Computed values

crystal & space group & functional & energy of formation [eV/atom] \\
\hline
BaSrZn4 & Immm & r2SCAN & -0.22 \\
LaYIrPd & F-43m & r2SCAN & -0.80 \\
Sn6P2TeSe3 & C2/m & r2SCAN+rVV10 & -0.23 \\
BaPd4Pt & Cmmm & r2SCAN & -0.42 \\
Gd2PuO6 & Immm & r2SCAN & -3.31 \\
DyNiP & P63/mmc & r2SCAN & -1.35 \\
KTl3Br6 & P21/c & r2SCAN+rVV10 & -1.01 \\
Rh4PdPt4 & I4/mmm & r2SCAN & -0.01 \\
CsLuTe3O8 & R-3 & r2SCAN & -1.80 \\
KBa2CrCl8 & P-1 & r2SCAN+U+rVV10 & -2.28 \\
NaAmPO4 & P3m1 & r2SCAN & -2.68 \\
NpHfSe4 & Imma & r2SCAN+rVV10 & -1.52 \\
YFe6In6 & Immm & r2SCAN & -0.06 \\
TiV2Pt & P42/mmc & r2SCAN & -0.56 \\
C8H16CuF6N4O4 & C2/c & r2SCAN+rVV10 & -0.74 \\
BaY4Al5 & P4/mmm & r2SCAN & -0.36 \\